Computed values

Task: estimate the r2SCAN+rVV10 result for RbLuSe₂(112̄0) (R3̄m) covered by actinium(111) (Fm3̄m), fit 2 (remark: this method failed a lab check: work of separation).
Answer: work of separation 0.874 J/m²